Simulation summary

When bulk Au0.5Pt0.5 (alloy) is measured, the band gap is 0 eV (metallic, no gap). With DFT-PBE, we obtain for the (110) surface plane of PtAu in #123 (10.1 Å slab) a calculated band-gap energy of 0.0 eV.
Calculations on the (110) surface plane of Li3In in #225 (9.4 Å slab) with DFT (r2SCAN) yield a calculated band-gap energy of 0.0 eV.
Calculations on YOI in #129 with vdW-DF-C09 yield a calculated band-gap energy of 3.3 eV.
Calculations on the (11-20) surface plane of AgCrTe2 in #164 (6.3 Å slab) with hybrid DFT (HSE06) yield a calculated band-gap energy of 0.0 eV.
Calculations on the (110) surface of Ta2MoCo in Fm-3m (8.9 Å film) with DFT-PBEsol yield a calculated band-gap energy of 0.0 eV.
Experimentally, ZrO2 (phase not stated) has a band gap of 5.8 eV (gate oxide). Calculations on the (010) surface plane of polar orthorhombic ZrO2 (15.2 Å slab) with DFT (LDA) yield a calculated band-gap energy of 3.3 eV.
With BLYP, we obtain for the (110) surface plane of Pb6S5Se in #10 (7.4 Å slab) a calculated band-gap energy of 0.9 eV.
Calculations on a 2D sheet of In5GaTe5Se with SCAN yield a calculated band-gap energy of 1.5 eV.
With DFT-PBE, we obtain for a sheet of WSeTe in P63mc (3 layers) (remark: doubtful: the gap is so narrow that the bands may be crossed or inverted) a calculated band-gap energy of 0.1 eV.
Calculations on a sheet of LiOH in P4/nmm (2 layers) with GLLB-SC yield a calculated band-gap energy of 8.8 eV.
With HSE06+D3(BJ)-ATM, we obtain for the (100) surface of LaAgOS in P4/nmm (16.4 Å film) a calculated band-gap energy of 2.0 eV.
With DFT (r2SCAN), we obtain for Ti2ZrCN2 in #139 a calculated band-gap energy of 0.0 eV.